revPBE gives a S_N center (site 2 of 7) in Y₃Sc₂Al₂N₇ [R3m] (1 of 21 replaced) (remark: doubtful: it includes the strain energy of another functional's geometry) a substitution energy of -0.08 eV. rev-vdW-DF2 predicts that a Ta_W center (site 2 of 2) in NbW₂ReS₈ [Pmm2] (1 of 4 replaced) has a substitution energy of -0.63 eV. DFT-r2SCAN predicts that an O_C center in Mo₃CP₂ [R32] (1 of 4 replaced) has a substitution energy of -1.26 eV. DFT-PBEsol gives a Cd_Ga center in InGaZnO₄ [R3m] (1 of 4 replaced) a substitution energy of 3.88 eV. DFT-PBEsol gives P substituting for C in Si3C [P3m1] (1 in 9) a substitution energy of -0.62 eV. DFT (LDA) gives a Bi_Pb center in SnPbS₂ [P4/mmm] (1 of 8 replaced) (remark: doubtful: it includes the strain energy of another functional's geometry) a substitution energy of 0.66 eV. SevenNet-0 (machine-learned potential) gives a Zn_Li center in LiF [I4/mmm] (+0.5% biaxial strain in the (001) plane, 1/16 doping) a substitution energy of 4.13 eV. PBE+D3(BJ) predicts that a Si_Ga center (site 2 of 2) in InGa₂Al₃P₆ [Pm] (1 of 4 replaced) (remark: doubtful: it includes the strain energy of another functional's geometry) has a substitution energy of 1.33 eV. PBE+D3(BJ) predicts that Bi substituting for Ge (next to 1 Ge and 3 Sn) in SnGe3 [P3m1] (1 in 27) has a substitution energy of 0.87 eV. PET-MAD-S 1.6 (machine-learned potential) gives a W_Ta center in TiTaAl₄ [Amm2] (1 of 6 replaced) a substitution energy of 0.72 eV. DFT-PBE predicts that a Ge_Al center in Pt₂CuAl [P4/mmm] (1 of 8 replaced) has a substitution energy of 1.63 eV. DFT-r2SCAN gives In substituting for Sn (site 1 of 2) in MgZnSn4O10 [Amm2] (1 in 12) (remark: doubtful: it includes the strain energy of another functional's geometry) a substitution energy of 1.96 eV. AM05 gives Sc substituting for Ti (site 2 of 2) in La2Ti2O7 [Cmc21] (1 in 8) (remark: doubtful: it includes the strain energy of another functional's geometry) a substitution energy of 1.88 eV. DFT-PBE gives N substituting for C in YTaC2 [R-3m] (1 in 14) a substitution energy of -2.11 eV. rev-vdW-DF2 gives In substituting for Mo in WMoTe4 [P-6m2] (1 in 4) (remark: doubtful) a substitution energy of 2.61 eV. DFT-PBE predicts that a Cl_S center in WMo₃S₂Te₆ [P-6m2] (1 of 6 replaced) (remark: doubtful: it includes the strain energy of another functional's geometry) has a substitution energy of 0.78 eV. DFT (LDA) predicts that Br substituting for S (site 3 of 3) in Hf2ZrS3Se3 [P3m1] (1 in 12) (remark: doubtful: it includes the strain energy of another functional's geometry) has a substitution energy of 0.06 eV. r2SCAN+rVV10 gives a P_O center (site 1 of 4) in Y₂TaNbO₈ [C2] (1 of 16 replaced) (remark: doubtful: it includes the strain energy of another functional's geometry) a substitution energy of 7.87 eV. DFT-r2SCAN predicts that a Sb_Si center (next to 4 Si and 4 Ti) in ZrTi₃Si₈ [Amm2] (1 of 24 replaced) has a substitution energy of 1.36 eV. DFT-PBEsol predicts that a Ge_Si center in C11b NbSi₂ (1 of 18 replaced) has a substitution energy of 0.35 eV. DFT-r2SCAN gives a Ga_Sn center (site 1 of 2) in Ni₂CuSn [Amm2] (1 of 8 replaced) (remark: doubtful: it includes the strain energy of another functional's geometry) a substitution energy of -0.48 eV. LAK predicts that a Ba_La center in LaPd₂Ge₂ [I4/mmm] (1 of 5 replaced) (remark: doubtful: it includes the strain energy of another functional's geometry) has a substitution energy of 1.33 eV. DFT-PBE gives an Al_Cd center (next to 3 Se and 1 Te) in Cd₂SeTe [R3m] (1 of 14 replaced) a substitution energy of 0.42 eV. DFT-PBEsol gives Si substituting for P in SrZn2P2 [P-3m1] (1 in 12) a substitution energy of 1.85 eV.